| Crystal | Space group | Case | Theory | Remark | Initial-state O 1s BE shift vs. pristine bulk (one atom at 2.2 Å from the defect center, lower-valued of 2 distinct environments there) [eV] | O 1s BE(defective) − BE(pristine), initial state only, single atom, higher-valued of 2 kinds of site at 2.2 Å from the defect centre [eV] | O 1s initial-state CLS (binding-energy scale, perfect-crystal reference) of one atom at a distance of 2.3 Å from the defect centre [eV] | O 1s initial-state CLS (binding-energy scale, perfect-crystal reference) of one atom at a distance of 3.0 Å from the defect centre [eV] | O 1s initial-state CLS (binding-energy scale, perfect-crystal reference) of one atom at a distance of 3.2 Å from the defect centre [eV] | Initial-state O 1s BE shift vs. pristine bulk (one atom at 3.3 Å from the defect center, lower-valued of 2 distinct environments there) [eV] |
|---|---|---|---|---|---|---|---|---|---|---|
| α-quartz SiO₂ | P3₂21, No. 154 | substitutional hafnium impurity at the silicon site adjacent to a vacant oxygen site, q = 0 | DFT (r2SCAN) | such values missed their lab check | -0.18 | -0.11 | -0.21 | -0.33 | -0.32 | -0.27 |